r2SCAN-D4//ωB97X-D3(BJ) run on dissociative electron ionisation of an isolated GeH2(OH)2 molecule giving neutral GeH(OH)2, H⁺ and 2 outgoing electrons (remark: not checked against measurements) finished: thermodynamic threshold (T = 0 K) = 16.94 eV
CCSD(T)//PBE0-D3(BJ) run on gas-phase reaction HfF(OH)3 → HfF(OH)2 + OH (remark: not checked against measurements) finished: ΔH_diss(298 K) of the bond = 549.3 kJ/mol
PBEsol on r2SCAN+rVV10 geometries run on t-HfO2 (101) slab in vacuum (P42/nmc, 6 cation layers), bare slab with 2 Dy replacing Hf in the second cation layer and 1 oxygen vacancy per 45 Å² in-plane cell, indices in the 3.6 × 3.6 × 5.2 Å basis (remark: not checked against measurements; the doped film is only metastable) finished: solution energy (taking up bixbyite Dy2O3 and giving off monoclinic HfO2) = -0.707 eV per Dy, Δ(E_vac,near − E_vac,far) on doping (faces near to and far from the dopants) = -1.04 eV
CCSD(T)//ωB97X-D3(BJ) run on electron-attachment-induced fragmentation of vapor-phase MoCl4I into MoCl3I⁻ and neutral Cl (remark: not checked against measurements; some of this molecule's thresholds have a large triples correction) finished: thermodynamic threshold (T = 0 K) = -0.97 eV
rev-vdW-DF2 run on intralayer interstitial In_i in unsupported monolayer InSe (remark: such values missed their lab check) finished: trap level E_t − E_v (+/2+) = -0.95 eV, trap depth E_c − E_t (+/2+) = 2.41 eV, ε(+2/+1) − E_vac = -7.11 eV
RPBE//rev-vdW-DF2 run on CO* → C* + O* on Ir(211) finished: E_a from the adsorbed reactant = 2.54 eV, E_TS − E(gas-phase reactant) = 0.39 eV
r2SCAN+rVV10 run on pristine (010) facet of Pnma NiSi (smallest lattice constant b), surface Si atom (bonded to 4 Ni and Si, and to C of the adsorbate; level with the adsorbate-free surface's top heavy atom; one of 2 alike) beside reacted GaMe3 (split into CH3Ga (on Ni and Si) and 2 × CH3 (on Si)), 0.89 nm⁻² coverage (remark: the thin slab distorts; the surface is metastable, as it has a lower form; other products may be lower) finished: min. Si-Ni bond distance = 2.29 Å, longest Si-Ni bond distance = 2.40 Å, length of the Si–Si bond = 2.52 Å, d(Si–C_ads) = 1.90 Å
optB88-vdW//r2SCAN+rVV10 run on amorphous Al2O3 (7.2 OH/nm²) after the reaction Mo(C6H6)2 → Mo(C6H6)* + C6H6, reaction Mo(C6H6)* + H2 → MoH(C6H6)* + H* (with that H on an atom that held the fragment), supercell area of 1.11 nm² (remark: not checked against measurements; a lower path may exist; one patch of a glass that a learned potential made; the precursor's own reaction is doubtful; the saddle may be that of another motion; the slab has a lower form) finished: E_TS − E_IS, with the adsorbed state as initial state (IS) = 1.99 eV, E_TS relative to the separated reactants = 1.69 eV